First-principles data

Within r²SCAN, PdB [Cmcm] (in the NiB lattice) is found to have a calculated band gap of 0.00 eV.
Within HSE06, FrRb₂TaO₄ [I4̄2m] (+2% biaxial strain parallel to (001), zero out-of-plane strain) is found to have a calculated band gap of 4.68 eV.
Y5LiS8 [I-4] was studied in r²SCAN, where its calculated band gap equals 2.40 eV.
Experiment gives unstrained Al0.25Ga0.25In0.5P (alloy, F-43m) a band gap of 2.25 eV (disordered alloy, at direct-indirect crossover composition). In2GaAlP4 [Pmm2] (on the lattice of In2GaAlAs4) was studied in PBEsol, where its calculated band gap equals 0.57 eV.
Experiment gives HfO2 (phase not stated) a band gap of 5.6 eV. rutile HfO₂ was studied in PBEsol0, where its calculated band gap equals 6.39 eV.
Within PBEsol, Mg₂Zn₃S₄Se [R3m] (in the Mg₂Cd₃S₄Se lattice) is found to have a calculated band gap of 1.24 eV.
InGa3Te3S [P3m1] was studied in HSE06+D3, where its calculated band gap equals 1.30 eV.
Co₂PtNiAlSi [I2₁2₁2₁] (under biaxial strain of -1.5% in the (100) plane) was studied in HSE06, where its calculated band gap equals 0.00 eV.